DFT results

| Crystal | System | Method | Remark | Result |
|---|---|---|---|---|
| H_fcc/Ru(0001) at θ_H = 1 | O atom (bonded to Ru; one of 2 alike) of intact adsorbed RuO4, adsorbate coverage of 0.99 per nm² | r2SCAN ΔSCF on r2SCAN+rVV10 geometries | its lab check passed, but had no case like this; at best metastable, as a reacted form is lower; a charge-transfer final state, so the main line may lie higher | BE(O 1s) relative to the Fermi edge with single-line experimental calibration 529.21 eV |
| an As dangling bond (backed by one As, one Ga and one In) with added F near the interface of Al2O3 on As-terminated In0.5Ga0.5As(001) | 0.9 Å into the In0.5Ga0.5As from interface 1, the upper As-terminated (001) face of In0.5Ga0.5As against Al2O3 | HISS | one site in one model; one charge is only metastable; a lower structure may be missing; the passivant doesn't stay bonded at the defect; the defect moves or rebonds away from this site; the same calculation in HSE06 missed its lab check | (0/-1) charge transition level above the VBM of In0.5Ga0.5As -0.03 eV |
| a parallel bilayer of BN sliding from Ab Bc to Ab Ca stacking | at -2% biaxial strain, sites lettered from the bottom, anions in capitals | optB86b-vdW | the same calculation in r2SCAN+rVV10 missed its lab check; sensitive to the choice of valence shells | Frenkel–Kontorova width of a shear-type domain wall 6.98 nm |
| tetragonal (P42/nmc) ZrO2 with Gd on 3.12% of the cation sites and Ta on 3.12% of the cation sites | stress-free, one quasi-random Zr30GdTaO64 cell | r2SCAN+rVV10 | this method missed its lab check; functionals disagree widely | mean static relative permittivity at constant strain 57.7; lowest principal clamped static permittivity ε^S 19.5; intermediate principal value of the clamped static dielectric tensor 70.9; maximum principal value of the clamped static dielectric tensor (constant strain) 82.6 |
| hydroxylated m-ZrO2(-111) slab with 4.5 bridge-bonded OH per nm² of surface | surface Zr atom (bonded to 6 O, and to 2 O of the adsorbate; 1.1 Å below the adsorbate-free surface's top heavy atom) beside reacted acetylacetone (enol) (split into C5H7O2 (on Zr) and H (on O)), adsorbate coverage of 0.75 per nm² | r2SCAN on r2SCAN+rVV10 geometries | other products may be lower | ground-state QTAIM charge of Zr 2.72 e; Bader charge of Zr with the core hole (hole charge included) 2.75 e |
| bond cleavage in gaseous HfCl(OH)⁻ yielding Hf(OH)⁻ and a neutral Cl atom | - | ωB97M-V//ωB97X-D3(BJ) | not checked against measurements; an electronic state is unsure | energy change on dissociation at 0 K 6.05 eV |
| adsorbed atomic Li on Al/Li-terminated Al3Li(111) (L1_2 structure) | lowest-energy surface reconstruction found within the (1×1) cell | r2SCAN + transition-state theory with r2SCAN vibrations | this method missed its lab check on pure metals' adatoms; this form of the face wouldn't be stable in equilibrium | base-10 logarithm of the defect diffusion coefficient (cm²/s) across [10-1] at 300 °C -4.5 |
| *WOF4 + *B → *WOF3 + *BF on W(110) | - | harmonic transition-state theory on rev-vdW-DF2 | this method missed its lab check on barriers | log10(k_f/s⁻¹) at 200 °C, per site at unit coverages 5.7; log10(k_f/s⁻¹) at 300 °C, per site at unit coverages 7.0; log10(k_f/s⁻¹) at 400 °C, per site at unit coverages 8.0; common logarithm of the rate constant of the back reaction in s⁻¹ per site, at 300 °C and unit coverages -3.9 |